1. trigonal YLuN2 (yttrium lutetium nitride) (space group P-3m1): GGA-PBEsol volume 14 A^3/atom
2. rhombohedral BaMgSeSO8 (space group R3), under 7.5 GPa: HSE volume 12 A^3/atom
3. tetragonal BaAg2Ge2 (barium silver germanide) (space group I4/mmm), [100] axis strained by +2.4%, remaining dimensions unchanged: SevenNet-l3i5 (machine-learned potential) energy difference ΔE with respect to the unstrained lattice 3.269 meV atom⁻¹, applied uniaxial stress (σ > 0 for tension) 1.784 GPa
4. HfSn2Se6, sheet: r2SCAN+rVV10 (remark: doubtful: it includes the strain energy of another functional's geometry) ΔH_f -0.7 eV per atom
5. triclinic ZnCu2Al2S6 (zinc copper aluminum sulfide) (space group P1): PET-OMat-S (machine-learned potential) lowest zone-center optical phonon frequency (negative if imaginary) 67.92 cm⁻¹
6. orthorhombic Sn2MgO3 (tin magnesium oxide) (space group Pmn2_1), biaxially strained by +2% in the (001) plane: MVS threshold energy for strong absorption (10 per micrometer) 2.081 eV, power reflection coefficient at 589 nm 23.24 %, k at 589 nm 0.474, optical constant n at 193 nm 1.656, k at 193 nm 0.900
7. cubic SrAlBr6 (strontium aluminum bromide) (space group Fm-3m): r²SCAN volume 41 A^3/atom
8. orthorhombic Zr2Co2Li intermetallic (space group Immm), [010] axis strained uniaxially by -3%: r²SCAN volume 15 A^3/atom